* AgReO4 (I41/a): an optimally tuned hybrid with spin-orbit coupling calculated band gap Eg 4.70 eV
* ilmenite-type CdSnO3: hybrid DFT (HSE06) calculated band gap Eg 2.84 eV [lab value: band gap 3.07 eV (ilmenite)]
* CdAlON (No. 26): hybrid DFT (HSE06) calculated band gap Eg 1.92 eV
* Pb2AsI (No. 166): hybrid DFT (HSE06) calculated band gap Eg 0.00 eV
* ZrCuCd2 intermetallic (No. 139): DFT (r2SCAN) calculated band gap Eg 0.00 eV
* mercury tin arsenide (HgSnAs2) (No. 122): HSE06+D3 calculated band gap Eg 0.00 eV
* Sc4AsTe3 (No. 194): DFT (r2SCAN) calculated band gap Eg 0.00 eV
* Tl2Ag2HfTe4 (C2/m): hybrid DFT (HSE06) calculated band gap Eg 0.70 eV
* potassium lead selenide (K6PbSe4) (No. 186): hybrid DFT (HSE06) calculated band gap Eg 2.44 eV
* Zn4BeS5 (I-4m2): DD-RSH-CAM with spin-orbit coupling calculated band gap Eg 4.43 eV
* cadmium beryllium sulfide (CdBeS2) (No. 33): r2SCANh calculated band gap Eg 3.66 eV
* sodium mercury tin sulfide (Na2HgSnS4) (No. 82): hybrid DFT (HSE06) calculated band gap Eg 2.59 eV
* sphalerite ZnTe: an optimally tuned hybrid with spin-orbit coupling calculated band gap Eg 2.26 eV [lab value: band gap 2.26 eV (cubic, 300 K)]
* lithium cadmium iodide (Li2CdI4) (No. 121): r2SCAN+rVV10 calculated band gap Eg 3.38 eV
* Cd2Ge2AsP3 (C2): hybrid DFT (HSE06) calculated band gap Eg 1.43 eV
* Pd(HF2)F4 (No. 12): hybrid DFT (HSE06) calculated band gap Eg 1.78 eV